Calculated properties

ωB97X-D3(BJ) gives gaseous Zr(OMe)4(OMe2)⁺ (doublet, cation of: (dimethyl ether)tetramethoxozirconium) a Hirshfeld charge on the Zr atom of 0.81 e, a least positive Hirshfeld charge on one methoxo ligand of -0.15 e, a most positive Hirshfeld charge on one methoxo ligand of 0.28 e, a Hirshfeld charge on the dimethyl ether ligand of 0.36 e, a Hirshfeld spin population on the Zr atom of 0.00 and a lowest Hirshfeld spin population on one methoxo ligand of 0.00.